Computed values

We ran HSE06 on a sheet of HfSnPtS6 (P312) (4 monolayers) and found that its E_vac − E_CBM is 4.82 eV.

When a neutral Te-on-S antisite (next to 1 Sn and 2 Te) in a sheet of SnTeS4 (36-atom cell) is calculated with HLE16 (remark: doubtful), the E_vac − E_CBM is 6.35 eV.

We ran HISS on the (010) surface of Ba3NF3 (P21/m) (10.0 Å film) and found that its E_vac − E_CBM is 0.88 eV.

We ran r2SCAN on the (11-20) surface of NiCuF6 (R-3) (t_film = 9.7 Å) (remark: doubtful) and found that its E_vac − E_CBM is 9.01 eV.

We ran HSE06 on the (11-20) surface of sodium peroxide (P6_3/mmc) (t_film = 7.4 Å) and found that its E_vac − E_CBM is 0.90 eV.

We ran r2SCAN+rVV10+SOC on the (100) surface of Tl2HSBr (P2_1/m) (t_film = 18.0 Å) and found that its E_vac − E_CBM is 3.19 eV.

We ran LDA on the (110) surface of CdPo (F-43m) (11.8 Å film) and found that its E_vac − E_CBM is 4.51 eV.

We ran r2SCAN on the (100) surface of ScAgSe2 (P2_12_12_1) (t_film = 6.0 Å) and found that its E_vac − E_CBM is 4.20 eV.